First-principles data

We ran HSE06 on Mg3Hf2ZrN6 (space group C2/m) and found that its calculated band gap is 2.17 eV.
When Sc3Rh2Al (space group P4/mmm, #123) is calculated with HISS+SOC, the calculated band gap is 0.00 eV.
When V4Pd3 (space group P6/mmm, #191) is calculated with r²SCAN, the calculated band gap is 0.00 eV.
When the (110) facet of Ge2SnTe4 (space group C2/m, #12) (thickness t = 7.7 Å) is calculated with GGA-PBEsol, the calculated band gap is 0.00 eV.
We ran HSE06 on Y2Au2Bi (space group P4/mbm) and found that its calculated band gap is 0.00 eV.
When the (110) facet of RbAuC2 (space group P4/mmm, #123) (thickness t = 9.5 Å) is calculated with HSE12+SOC, the calculated band gap is 3.06 eV.
We ran HSE06 on the (100) facet of W2IrRh (space group I4/mmm, #139) (thickness t = 5.8 Å) and found that its calculated band gap is 0.00 eV.
When Mo8Cr (space group I4/mmm, #139) is calculated with HSEsol, the calculated band gap is 0.00 eV.
We ran HSE06 on the (110) surface of AcSCl (space group F-43m) (7.4 Å film) and found that its calculated band gap is 3.85 eV.
We ran HSE03+SOC on the (010) facet of SrPtZn (space group Pnma, #62) (thickness t = 8.9 Å) and found that its calculated band gap is 0.00 eV.
When the (11-20) facet of Cs5AuAs2 (space group R-3m, #166) (thickness t = 12.3 Å) is calculated with HSE06, the calculated band gap is 0.58 eV.
We ran r²SCAN on the (100) facet of CaPdBN (space group P4/nmm, #129) (thickness t = 16.8 Å) and found that its calculated band gap is 0.00 eV.
When WCoNi (space group C2, #5) is calculated with BEEF-vdW, the calculated band gap is 0.00 eV.
When the (001) surface of Cs2VF4 (space group I4/mmm) (7.3 Å film) is calculated with HSE06 (remark: not the ground state), the calculated band gap is 1.67 eV.
When the (100) facet of MnPdNiGa (space group I-4m2, #119) (thickness t = 5.7 Å) is calculated with HSE06, the calculated band gap is 0.00 eV.
When Pd2Se3 (space group Cmcm) is calculated with HSE06+D3, the calculated band gap is 1.04 eV.
We ran HSE06 on Cs4H2FBr (space group Pmmm) and found that its calculated band gap is 3.75 eV.
When the (11-20) facet of MgCd2HgTe4 (space group R3m, #160) (thickness t = 4.6 Å) is calculated with HISS, the calculated band gap is 2.94 eV.
When the (0001) surface of RhCo4 (space group R-3m) (10.1 Å film) is calculated with r²SCAN, the calculated band gap is 0.00 eV.
When the (11-20) facet of CoNiSn4 (space group R-3m, #166) (thickness t = 4.3 Å) is calculated with HSE06, the calculated band gap is 0.00 eV.
When the (010) surface of RbSnCl3 (space group Amm2) (11.4 Å film) is calculated with HISS (remark: doubtful: the cells may differ in a second way, such as a distortion that only some of them made, so their differences needn't come from the stated change), the calculated band gap is 3.43 eV.
When ZnPb3S3Se (space group Amm2, #38) is calculated with HSE06, the calculated band gap is 0.60 eV.
We ran r²SCAN on the (11-20) facet of BaPtZn (space group P-6m2, #187) (thickness t = 4.4 Å) and found that its calculated band gap is 0.00 eV.
When Rh5Cu (space group C2/m, #12) is calculated with GGA-PBEsol, the calculated band gap is 0.00 eV.
We ran v2-sregTM on AlB3P2As2 (space group P3m1, #156) and found that its calculated band gap is 0.00 eV.
When Zr3Ag5 (space group P4/mmm, #123) is calculated with HISS, the calculated band gap is 0.00 eV.
When Na2HgSnSe4 (space group I-42m, #121) is calculated with DD-RSH-CAM, the calculated band gap is 2.31 eV.
When Bi4STe5 (space group Cm, #8) is calculated with HSE06+D3, the calculated band gap is 0.89 eV.
We ran HSE12s+SOC on the (101) surface of Ru4RhAl5 (space group P4/mmm) (8.7 Å film) and found that its calculated band gap is 0.00 eV.
When the (0001) facet of Ti2V4W3 (space group P-3m1, #164) (thickness t = 8.0 Å) is calculated with HSE06, the calculated band gap is 0.00 eV.
We ran HSE06 on the (100) facet of BaSrBiF2 (space group I4mm, #107) (thickness t = 4.1 Å) and found that its calculated band gap is 0.00 eV.
We ran mBEEF on RhNi (space group I4_1/amd, #141) and found that its calculated band gap is 0.00 eV.